When the reaction Al(Me-amd)(CH3)* → Al(CH3)* + Me-amd* on Ru(10-15) (Me-amd: N,N'-dimethylacetamidinate) is calculated with RPBE//rev-vdW-DF2 (remark: no saddle, as the path falls straight to the products; the top lies below the separated reactants or products), the barrier along the proposed path, relative to the adsorbed reactant is -0.05 eV.
We ran optB88-vdW//rev-vdW-DF2 on the reaction MoO(CH2CHCHCH2)* → Mo(CH2CHCHCH2)* + O* on Mo(110) (remark: the same calculation in rev-vdW-DF2 missed its lab check; close to its periodic image, so may depend on the cell's size; no saddle was found on the path) and found that its barrier along the proposed path, relative to the adsorbed reactant is 0.67 eV.
We ran r2SCAN+rVV10//rev-vdW-DF2 on the reaction Al(C₂H₅)₂Br* → Al(C₂H₅)Br* + C₂H₅* on Al-terminated γ-TiAl(110) (remark: the same calculation in rev-vdW-DF2 missed its lab check; no saddle, as the path falls straight to the products; the slab's lower magnetic state isn't used) and found that its barrier along the proposed path, relative to the adsorbed reactant is 0.03 eV and its barrier along the proposed path, relative to the gas-phase reactant is -1.66 eV.
When the formation of MoO₂(HCl)NCl* from MoO₂(NH)Cl₂* on the Mo/N-terminated (001) surface of β-Mo₂N is calculated with optB88-vdW//rev-vdW-DF2 (remark: the same calculation in rev-vdW-DF2 missed its lab check; no saddle was found on the path; the top lies below the separated reactants or products), the barrier along the proposed path, relative to the adsorbed reactant is 1.25 eV.
We ran rev-vdW-DF2 on surface decomposition of Al(C₂H₅)Br₂* to Al(C₂H₅)Br* + Br* on the Al termination of Al₃Ta(110) (remark: this method missed its lab check; no saddle was found on the path; the top lies below the separated reactants or products) and found that its barrier along the proposed path, relative to the adsorbed reactant is 0.27 eV and its barrier along the proposed path, relative to the gas-phase reactant is -1.88 eV.
When Rh(cyclo[C(CH₂)CHCHCHCH])(chd)* dissociation on Rh(211) (forming Rh(chd)* + cyclo[C(CH₂)CHCHCHCH]*) (chd: 1,3-cyclohexadiene) is calculated with rev-vdW-DF2 (remark: this method missed its lab check; a bond is so stretched that an adsorbate may be little more than its pieces; no saddle, as the path falls straight to the products), the barrier along the proposed path, relative to the adsorbed reactant is 0.12 eV.
When the reaction CuCl* → Cu* + Cl* on Al-terminated θ-CuAl2(001) precovered with 4.1 CH3 per nm² (supercell area of 1.46 nm²) is calculated with optB88-vdW//rev-vdW-DF2 (remark: the same calculation in rev-vdW-DF2 missed its lab check on clean surfaces' barriers; the surface itself rearranges; an adsorbed state may be short-lived; it may split as it lands; no saddle, as the path falls straight to the products; the top lies below the separated reactants or products), the barrier along the proposed path, relative to the adsorbed reactant is -0.03 eV.
We ran RPBE//rev-vdW-DF2 on the reaction Al(C2H5)(CH3)* → Al(CH3)* + C2H5* on Al-terminated Al3Ti(110) (remark: no saddle, as the path falls straight to the products) and found that its barrier along the proposed path, relative to the adsorbed reactant is 0.09 eV.
We ran r2SCAN+rVV10//rev-vdW-DF2 on the reaction Ir(EtCp)(chd)* → Ir(EtCp)* + chd* on Ir(211) (chd: 1,3-cyclohexadiene) (remark: the same calculation in rev-vdW-DF2 missed its lab check; no saddle was found on the path) and found that its barrier along the proposed path, relative to the adsorbed reactant is 0.81 eV and its barrier along the proposed path, relative to the gas-phase reactant is -4.88 eV.
When the reaction cyclo[CH2CH2CH2CHCH]* → cyclo[CH2CH2CHCHCH]* + H* on Si-terminated PtSi(011) (axes b < a < c) is calculated with rev-vdW-DF2 (remark: this method missed its lab check; no saddle, as the path falls straight to the products), the barrier along the proposed path, relative to the adsorbed reactant is 1.12 eV and the barrier along the proposed path, relative to the gas-phase reactant is -0.72 eV.
When the elementary step Si₃H₈* → SiH₃SiH₂SiH₂* + H* on the Si-terminated (011) surface of IrSi (axes b < a < c) is calculated with RPBE//rev-vdW-DF2 (remark: it probably has a faster way to split; no saddle was found on the path; the reactant is unbound in this method, so this means little; the top lies below the separated reactants or products), the barrier along the proposed path, relative to the adsorbed reactant is -0.02 eV.
When the MoSi₂(101̄1) surface reaction SiHCl* → SiCl* + H* (hexagonal crystal structure, Si-terminated slab) is calculated with optB88-vdW//rev-vdW-DF2 (remark: the same calculation in rev-vdW-DF2 missed its lab check; an earlier saddle may be higher; no saddle was found on the path), the barrier along the proposed path, relative to the adsorbed reactant is 0.20 eV.
We ran rev-vdW-DF2 on the reaction AlH(EtCp)* → AlH* + (EtCp)* on Al/Co-terminated CoAl(110) (remark: this method missed its lab check; no saddle, and the path may rise further) and found that its barrier along the proposed path, relative to the adsorbed reactant is 0.76 eV.
When the reaction Al(acac)(CH3)2* → Al(acac)(CH3)* + CH3* on Al-terminated RuAl(100) (acac: acetylacetonate) is calculated with rev-vdW-DF2 (remark: this method missed its lab check; no saddle, as the path falls straight to the products), the barrier along the proposed path, relative to the adsorbed reactant is 0.42 eV and the barrier along the proposed path, relative to the gas-phase reactant is -2.23 eV.
When surface decomposition of SiH₂I* to SiH₂* + I* on the Si termination of NiSi₂(111) is calculated with r2SCAN+rVV10//rev-vdW-DF2 (remark: the same calculation in rev-vdW-DF2 missed its lab check; no saddle, as the path falls straight to the products), the barrier along the proposed path, relative to the adsorbed reactant is 0.52 eV.
When dissociation of adsorbed SiHF₂ into SiHF* and F* on Si-terminated t-WSi₂(112) (tetragonal) is calculated with r2SCAN+rVV10//rev-vdW-DF2 (remark: the same calculation in rev-vdW-DF2 missed its lab check; the surface itself rearranges; no saddle, as the path falls straight to the products), the barrier along the proposed path, relative to the adsorbed reactant is 0.21 eV.
When the reaction Ti(N(CH3)2)3(Cp)* → Ti(cyclo[CCHCHCHCH])(N(CH3)2)3* + H* on Si-terminated C54-TiSi2(111) is calculated with r2SCAN+rVV10//rev-vdW-DF2 (remark: the same calculation in rev-vdW-DF2 missed its lab check; the surface itself rearranges; no saddle, as the path falls straight to the products), the barrier along the proposed path, relative to the adsorbed reactant is 1.15 eV and the barrier along the proposed path, relative to the gas-phase reactant is -0.21 eV.
When the reaction SiH3F* → SiH2F* + H* on Ni/Si-terminated NiSi(111) is calculated with r2SCAN+rVV10//rev-vdW-DF2 (remark: the same calculation in rev-vdW-DF2 missed its lab check; no saddle was found on the path), the barrier along the proposed path, relative to the adsorbed reactant is 0.10 eV and the barrier along the proposed path, relative to the gas-phase reactant is -0.23 eV.
We ran optB88-vdW//rev-vdW-DF2 on the dissociation of adsorbed WOCl₂ into adsorbed WCl₂ and O on W(110) (remark: the same calculation in rev-vdW-DF2 missed its lab check; no saddle, as the path falls straight to the products) and found that its barrier along the proposed path, relative to the adsorbed reactant is 0.36 eV.
When the dissociation of adsorbed Al(CH₃)₂I into adsorbed Al(CH₃)₂ and I on Cu(111) is calculated with rev-vdW-DF2 (remark: this method missed its lab check; no saddle was found on the path; the top lies below the separated reactants or products), the barrier along the proposed path, relative to the adsorbed reactant is 0.08 eV and the barrier along the proposed path, relative to the gas-phase reactant is -1.57 eV.
We ran optB88-vdW//rev-vdW-DF2 on SiCl₃_ad → SiCl₂_ad + Cl_ad on RhSi(011) (MnP-type, Si-terminated, axes b < a < c) (remark: the same calculation in rev-vdW-DF2 missed its lab check; no saddle, as the path falls straight to the products; the top lies below the separated reactants or products) and found that its barrier along the proposed path, relative to the adsorbed reactant is -0.03 eV.
When dissociation of adsorbed SiI₃ into adsorbed SiI₂ and an adsorbed I atom on Ni-terminated δ-Ni₂Si(100) (axes b < a < c) is calculated with RPBE//rev-vdW-DF2 (remark: no saddle was found on the path), the barrier along the proposed path, relative to the adsorbed reactant is 0.00 eV.